crystal & space group & case & functional & remark & result \\
\hline
stannite-type Cu$_2$CdSnTe$_4$ & - & +1.6% [001] uniaxial strain & r2SCAN+rVV10 & - & energy relative to the unstrained cell 0.867 meV/atom; uniaxial stress, positive in tension 0.594 GPa \\
InScAl$_3$Sb$_5$ & Imm2 & - & r2SCAN+SOC & - & energy of formation -0.31 eV per atom \\
RbNa$_2$H$_2$F & I4/mmm & - & r2SCAN meta-GGA & - & density 2.336 g/cm³; mean distance to the nearest neighbour 2.395 Å; lattice constant a 3.763 Å; lattice constant c 15.31 Å; mean distance from the Na site to its 6 nearest neighbours 2.593 Å \\
BeCuAgGeSe$_4$ & I$\bar{4}$ & - & DFT (PBEsol) & - & bulk modulus 67 GPa \\
BiAsO4 & I41/a & -1% biaxial strain in the (110) plane & DFT (PBEsol) & - & energy relative to the unstrained cell 1.569 meV/atom; mean in-plane stress, positive in tension -1.982 GPa \\
Lu$_2$SbO$_2$ & I4/mmm & - & HSE06 hybrid DFT & - & lowest optical phonon at the zone centre (negative if imaginary) 57.86 cm⁻¹ \\
Z-phase NbCrN & - & -1% [001] uniaxial strain & HSE06 hybrid DFT & - & density of states within about 0.2 eV of the Fermi level 0.303 states/eV per atom; energy relative to the unstrained cell 1.722 meV/atom; uniaxial stress, positive in tension -5.082 GPa \\
RbIn$_2$ClBr$_2$ & I4/mmm & lattice parameters set to KIn$_2$ClBr$_2$ values & DFT (PBEsol) & without LO-TO splitting & top optical phonon 133 cm⁻¹ \\
GaAlBN$_3$ & Imm2 & - & DFT (PBEsol) & - & bulk modulus 237 GPa \\
HfTiNi$_3$W & R3m & - & DFT (PBEsol) & - & longitudinal speed of sound in a polycrystal 5.132 km/s; transverse speed of sound in a polycrystal 2.594 km/s; elastic Debye temperature 360.0 K \\
indium (In) & R$\bar{3}$m & - & BEEF-vdW & - & resistivity times mean free path, ρλ (along c) 6.859 10⁻¹⁶ Ω m² \\
BaZnGeSi2 & I-4m2 & - & HSE06 hybrid DFT & doubtful: it includes the strain energy of another functional's geometry & energy of formation -0.20 eV per atom \\
TiNi$_2$Ga & P4/mmm & - & DFT (PBEsol) & - & lowest optical phonon at the zone centre (negative if imaginary) 146.8 cm⁻¹; resistivity from phonons at 300 K (in the basal plane) 79.81 μΩ cm; resistivity from phonons at 300 K (along c) 76.32 μΩ cm; electron-phonon coupling constant λ 1.115; electrons' mean free path at 300 K 2.385 nm \\
Ti5Ru & Cmmm & - & r2SCAN meta-GGA & - & density of states within about 0.2 eV of the Fermi level 1.115 states/eV per atom \\
SrAg$_2$PbCl$_6$ & R$\bar{3}$ & 1.5 GPa & r2SCAN+rVV10 & - & volume 26.7 Å³ per atom \\
SrTiPt$_2$In & I$\bar{4}$m2 & - & DFT (PBEsol) & - & lowest optical phonon at the zone centre (negative if imaginary) 74.14 cm⁻¹ \\